First-principles data

When a pair of neutral H and C atoms in vacuum (lowest state identified, atoms colliding head-on, vs. initial relative kinetic energy) is calculated with scalar-relativistic r2SCAN (remark: not checked against measurements), the distance of closest approach at 1000 eV is 0.0628 Å.

We ran scalar-relativistic CCSD(T) on a pair of neutral P and Ni atoms in vacuum (lowest state identified, atoms colliding head-on, vs. initial relative kinetic energy) (remark: not checked against measurements; less sure, as one determinant describes the pair poorly) and found that its distance of closest approach at 1 eV is 1.559 Å and its distance of closest approach at 3 eV is 1.488 Å.

We ran scalar-relativistic PBE0 on a pair of neutral Cd and Sb atoms in vacuum (lowest state identified, atoms colliding head-on, vs. initial relative kinetic energy) (remark: not checked against measurements) and found that its distance of closest approach at 1 eV is 2.279 Å, its distance of closest approach at 3 eV is 2.055 Å, its distance of closest approach at 10 eV is 1.783 Å, its distance of closest approach at 30 eV is 1.519 Å, its distance of closest approach at 100 eV is 1.236 Å and its distance of closest approach at 300 eV is 0.987 Å.

When an isolated system of two neutral beryllium atoms (lowest state identified, atoms colliding head-on, vs. initial relative kinetic energy) is calculated with scalar-relativistic MP2 (remark: not checked against measurements), the distance of closest approach at 1 eV is 1.738 Å, the distance of closest approach at 3 eV is 1.461 Å, the distance of closest approach at 10 eV is 1.065 Å, the distance of closest approach at 30 eV is 0.694 Å, the distance of closest approach at 100 eV is 0.4299 Å and the distance of closest approach at 300 eV is 0.2629 Å.

We ran scalar-relativistic PBE0 on a pair of neutral O and Kr atoms in vacuum (lowest state identified, atoms colliding head-on, vs. initial relative kinetic energy) (remark: not checked against measurements) and found that its distance of closest approach at 1 eV is 2.047 Å, its distance of closest approach at 3 eV is 1.482 Å, its distance of closest approach at 10 eV is 1.259 Å, its distance of closest approach at 30 eV is 1.063 Å, its distance of closest approach at 100 eV is 0.844 Å and its distance of closest approach at 300 eV is 0.634 Å.

When a pair of neutral He and Se atoms in vacuum (lowest state identified, atoms colliding head-on, vs. initial relative kinetic energy) is calculated with scalar-relativistic PBE0 (remark: not checked against measurements), the distance of closest approach at 1000 eV is 0.2337 Å and the distance of closest approach at 3000 eV is 0.1336 Å.

When a pair of neutral Rh and Ba atoms in vacuum (lowest state identified, atoms colliding head-on, vs. initial relative kinetic energy) is calculated with scalar-relativistic PBE0 (remark: not checked against measurements), the distance of closest approach at 1 eV is 1.801 Å, the distance of closest approach at 3 eV is 1.740 Å, the distance of closest approach at 10 eV is 1.614 Å, the distance of closest approach at 30 eV is 1.437 Å, the distance of closest approach at 100 eV is 1.202 Å and the distance of closest approach at 300 eV is 0.975 Å.

When a pair of neutral O and Se atoms in vacuum (lowest state identified, atoms colliding head-on, vs. initial relative kinetic energy) is calculated with scalar-relativistic ωB97M-V (remark: not checked against measurements), the distance of closest approach at 1 eV is 1.289 Å, the distance of closest approach at 3 eV is 1.249 Å, the distance of closest approach at 10 eV is 1.157 Å, the distance of closest approach at 30 eV is 1.021 Å, the distance of closest approach at 100 eV is 0.825 Å and the distance of closest approach at 300 eV is 0.614 Å.

We ran scalar-relativistic MP2 on a pair of neutral S and Sr atoms in vacuum (lowest state identified, atoms colliding head-on, vs. initial relative kinetic energy) (remark: not checked against measurements) and found that its distance of closest approach at 1000 eV is 0.530 Å and its distance of closest approach at 3000 eV is 0.354 Å.

We ran scalar-relativistic LDA on an isolated pair of neutral Cr and Hf atoms (lowest electronic state found, head-on collision, by centre-of-mass energy) (remark: not checked against measurements) and found that its distance of closest approach at 300 eV is 0.828 Å, its distance of closest approach at 1000 eV is 0.622 Å and its distance of closest approach at 3000 eV is 0.4492 Å.

We ran scalar-relativistic PBE0 on an isolated pair of neutral Rb and W atoms (lowest electronic state found, head-on collision, by centre-of-mass energy) (remark: not checked against measurements) and found that its distance of closest approach at 300 eV is 0.938 Å, its distance of closest approach at 1000 eV is 0.691 Å and its distance of closest approach at 3000 eV is 0.510 Å.

We ran scalar-relativistic LDA on a pair of neutral Br and W atoms in vacuum (lowest state identified, atoms colliding head-on, vs. initial relative kinetic energy) (remark: not checked against measurements; lacks spin-orbit coupling, which matters here) and found that its distance of closest approach at 1 eV is 1.804 Å, its distance of closest approach at 3 eV is 1.742 Å, its distance of closest approach at 10 eV is 1.608 Å, its distance of closest approach at 30 eV is 1.414 Å and its distance of closest approach at 100 eV is 1.157 Å.

We ran scalar-relativistic Hartree-Fock on a pair of neutral Ga and Bi atoms in vacuum (lowest state identified, atoms colliding head-on, vs. initial relative kinetic energy) (remark: not checked against measurements; lacks spin-orbit coupling, which matters here) and found that its distance of closest approach at 1 eV is 2.220 Å, its distance of closest approach at 3 eV is 2.021 Å, its distance of closest approach at 10 eV is 1.736 Å, its distance of closest approach at 30 eV is 1.456 Å and its distance of closest approach at 100 eV is 1.171 Å.

When an isolated pair of neutral Ca and Ga atoms (lowest electronic state found, head-on collision, by centre-of-mass energy) is calculated with scalar-relativistic r2SCAN (remark: not checked against measurements), the distance of closest approach at 1000 eV is 0.521 Å and the distance of closest approach at 3000 eV is 0.3527 Å.

We ran scalar-relativistic LDA on a pair of neutral K and Sr atoms in vacuum (lowest state identified, atoms colliding head-on, vs. initial relative kinetic energy) (remark: not checked against measurements) and found that its distance of closest approach at 1 eV is 2.823 Å, its distance of closest approach at 3 eV is 2.247 Å, its distance of closest approach at 10 eV is 1.790 Å, its distance of closest approach at 30 eV is 1.441 Å, its distance of closest approach at 100 eV is 1.089 Å and its distance of closest approach at 300 eV is 0.812 Å.

When an isolated pair of neutral N and Lu atoms (lowest electronic state found, head-on collision, by centre-of-mass energy) is calculated with scalar-relativistic PBE0 (remark: not checked against measurements), the distance of closest approach at 1000 eV is 0.4534 Å and the distance of closest approach at 3000 eV is 0.3052 Å.

When a pair of neutral Ru and Hg atoms in vacuum (lowest state identified, atoms colliding head-on, vs. initial relative kinetic energy) is calculated with scalar-relativistic r2SCAN (remark: not checked against measurements), the distance of closest approach at 1 eV is 2.208 Å, the distance of closest approach at 3 eV is 2.028 Å, the distance of closest approach at 10 eV is 1.783 Å, the distance of closest approach at 30 eV is 1.529 Å, the distance of closest approach at 100 eV is 1.235 Å and the distance of closest approach at 300 eV is 0.983 Å.

When a pair of neutral Cr and Lu atoms in vacuum (lowest state identified, atoms colliding head-on, vs. initial relative kinetic energy) is calculated with scalar-relativistic Hartree-Fock (remark: not checked against measurements), the distance of closest approach at 1 eV is 2.391 Å, the distance of closest approach at 3 eV is 2.069 Å, the distance of closest approach at 10 eV is 1.665 Å, the distance of closest approach at 30 eV is 1.351 Å, the distance of closest approach at 100 eV is 1.059 Å and the distance of closest approach at 300 eV is 0.836 Å.

When a pair of neutral B and P atoms in vacuum (lowest state identified, atoms colliding head-on, vs. initial relative kinetic energy) is calculated with scalar-relativistic MP2 (remark: not checked against measurements), the distance of closest approach at 1000 eV is 0.276 Å.

When a pair of neutral N and Ne atoms in vacuum (lowest state identified, atoms colliding head-on, vs. initial relative kinetic energy) is calculated with scalar-relativistic CCSD(T) (remark: not checked against measurements), the distance of closest approach at 1 eV is 1.877 Å, the distance of closest approach at 3 eV is 1.592 Å, the distance of closest approach at 10 eV is 1.120 Å, the distance of closest approach at 30 eV is 0.841 Å, the distance of closest approach at 100 eV is 0.614 Å and the distance of closest approach at 300 eV is 0.4365 Å.

When a pair of neutral Mg and Cd atoms in vacuum (lowest state identified, atoms colliding head-on, vs. initial relative kinetic energy) is calculated with scalar-relativistic LDA (remark: not checked against measurements), the distance of closest approach at 1 eV is 2.234 Å, the distance of closest approach at 3 eV is 1.948 Å, the distance of closest approach at 10 eV is 1.593 Å, the distance of closest approach at 30 eV is 1.286 Å, the distance of closest approach at 100 eV is 1.002 Å and the distance of closest approach at 300 eV is 0.754 Å.

When a pair of neutral H and Lu atoms in vacuum (lowest state identified, atoms colliding head-on, vs. initial relative kinetic energy) is calculated with scalar-relativistic CCSD(T) (remark: not checked against measurements), the distance of closest approach at 1 eV is 1.247 Å, the distance of closest approach at 3 eV is 1.160 Å, the distance of closest approach at 10 eV is 0.976 Å, the distance of closest approach at 30 eV is 0.758 Å, the distance of closest approach at 100 eV is 0.536 Å and the distance of closest approach at 300 eV is 0.363 Å.

We ran scalar-relativistic LDA on an isolated pair of neutral He and S atoms (lowest electronic state found, head-on collision, by centre-of-mass energy) (remark: not checked against measurements) and found that its distance of closest approach at 1000 eV is 0.1761 Å and its distance of closest approach at 3000 eV is 0.0893 Å.

When a pair of neutral P and Rb atoms in vacuum (lowest state identified, atoms colliding head-on, vs. initial relative kinetic energy) is calculated with scalar-relativistic Hartree-Fock (remark: not checked against measurements), the distance of closest approach at 1000 eV is 0.522 Å and the distance of closest approach at 3000 eV is 0.3432 Å.